Crystal	Space group	Case	Functional	Result
PtAu	No. 129	-	r2SCAN+rVV10	DOS within ~0.4 eV of E_F 0.793 states/eV per atom
K3Ag2F7	No. 68	-	r2SCAN	DOS within ~0.4 eV of E_F 0.256 states/eV per atom
CaZn2	P63/mmc	-	vdW-DF3-opt1	DOS within ~0.4 eV of E_F 0.469 states/eV per atom
Ba3Au4Cu2	No. 12	Fe_Cu, sublattice concentration 1/6	r2SCAN	DOS within ~0.4 eV of E_F 0.441 states/eV per atom; spin polarisation in the vicinity of the Fermi level -10.05 %; M_tot per cell 3.018 μ_B; highest spin magnetic moment among all atomic sites 3.103 μ_B